DFT results

Calculations on a GdP$_{5}$(010) slab (P2$_{1}$/m) (terminated by P over P, P and P, from the bulk band edges) with hybrid DFT (HSE06) yield an electron affinity χ of 4.85 eV.
With DFT (r2SCAN), we obtain for a LuWO$_{4}$Cl(010) slab (P-1) (terminated by Cl over O, from the bulk band edges) an electron affinity χ of 4.60 eV.
Calculations on a Tl$_{6}$SCl$_{4}$(101) slab (P4/mnc) (terminated by Cl over Tl, from the bulk band edges) with hybrid DFT (HSE06) yield an electron affinity χ of 2.96 eV.
With DFT (r2SCAN), we obtain for a CdGa$_{4}$P$_{4}$S(11-20) slab (R3m) (terminated by CdGa$_{4}$P$_{4}$S over CdGa$_{4}$P$_{4}$S, from the bulk band edges) an electron affinity χ of 3.62 eV.
Calculations on a KNaGeO$_{3}$(100) slab (Pna2$_{1}$) (terminated by Na (out of KNaGeO) over O, KGeO (out of KNaGeO), O, O and KNaGeO, from the bulk band edges) with hybrid DFT (HSE06) yield an electron affinity χ of 0.50 eV.
With DFT (r2SCAN), we obtain for the (001) surface of Ag2Pd(SO4)2 (P-1) (ending in O over AgO, from the bulk band edges) an electron affinity χ of 4.76 eV.
Calculations on a Zr$_{2}$MoO$_{6}$(201) slab (P-1) (terminated by Zr$_{2}$MoO$_{6}$ over Zr$_{2}$MoO$_{6}$, from the bulk band edges) with r2SCAN+U yield an electron affinity χ of 2.67 eV.
With DFT (r2SCAN), we obtain for the (10-10) surface plane of alpha-hexacelsian (BaAl$_{2}$Si$_{2}$O$_{8}$) (terminated by a half-occupied layer of BaO$_{2}$ over AlSiO, from the bulk band edges) an electron affinity χ of 2.30 eV.
With hybrid DFT (HSE06), we obtain for the (001) surface of YCuHfS4 (Imma) (ending in Cu over 2 S, from the bulk band edges) an electron affinity χ of 4.70 eV.
Calculations on a Sn$_{5}$Se$_{4}$(10-1) slab (P2$_{1}$/c) (terminated by Se over Sn and Sn, from the bulk band edges) with r2SCAN+rVV10 yield an electron affinity χ of 4.99 eV.
Calculations on the (10-11) surface of Zn4Ta2O9 (P-3c1) (ending in O (out of 3 O) over Zn (out of Zn2Ta), O, 2 O, ZnTa (out of Zn2Ta), 2 O (out of 3 O) and Zn2Ta, from the bulk band edges) with DFT (r2SCAN) yield an electron affinity χ of 3.50 eV.
With DFT (r2SCAN), we obtain for a Ba$_{2}$SnS$_{3}$F$_{2}$(111) slab (Pnma) (terminated by 2 S over a half-occupied layer of Sn, a half-occupied layer of S and Sn, from the bulk band edges) an electron affinity χ of 3.64 eV.
Calculations on the (11-20) surface of Er(OH)3 (P63/m) (ending in 2 H over O and O, from the bulk band edges) with hybrid DFT (HSE06) (remark: 4f levels left out) yield an electron affinity χ of 1.04 eV.
Calculations on a monoclinic AgSCN(10-1) slab (terminated by S over C, from the bulk band edges) with hybrid DFT (HSE06) yield an electron affinity χ of 2.95 eV.
With r2SCAN+U, we obtain for an Y$_{2}$TiVO$_{6}$(001) slab (P2$_{1}$/c) (terminated by a half-occupied layer of Y$_{2}$O$_{2}$ over 2 O, TiV, 2 O, Y$_{2}$O$_{2}$ and 2 O, from the bulk band edges) an electron affinity χ of 1.05 eV.
Calculations on a RbSb$_{2}$(20-1) slab (C2/m) (terminated by Rb over Sb, from the bulk band edges) with hybrid DFT (HSE06) yield an electron affinity χ of 2.07 eV.